Simulation summary

HSE06 + SOC run on HgGeSe in P3m1 finished: undoped conductivity over relaxation time (a, 300 K) = 0.052 ×10¹⁸ per Ω m s, undoped conductivity over relaxation time (a, 600 K) = 0.93 ×10¹⁸ per Ω m s, undoped conductivity over relaxation time (a, 900 K) = 3.1 ×10¹⁸ per Ω m s, undoped conductivity over relaxation time (c, 300 K) = 0.13 ×10¹⁸ per Ω m s, undoped conductivity over relaxation time (c, 600 K) = 2.1 ×10¹⁸ per Ω m s, undoped conductivity over relaxation time (c, 900 K) = 6.6 ×10¹⁸ per Ω m s